DFT results

SrCu (space group P6_3/mmc) / vdW-DF-cx / net magnetic moment μ 0.00 μB per atom
Y2MgGa2 (space group P4/mbm) / rev-vdW-DF2 / net magnetic moment μ 0.00 μB per atom
AgBi2 (space group I4/mcm) / r2SCAN+rVV10 / net magnetic moment μ 0.00 μB per atom
BaSbS2F (space group Pmn2_1) / r2SCAN+rVV10 / net magnetic moment μ 0.00 μB per atom